Simulation summary

PBE0-D3(BJ) gives gaseous Ga(SiCl3)Cl2 a Ga-Si distance (centre to ligand) of 2.385 Å, a Ga-Cl distance (centre to ligand) of 2.123 Å, an intrinsic atomic orbital charge on the central Ga of 0.57 e and a Bader charge on the central Ga of 1.19 e.
ωB97X-D3(BJ) predicts that gaseous Ga(SiH3)⁺ (doublet, cation of: (silyl)gallium) has a Ga-Si distance of 2.622 Å.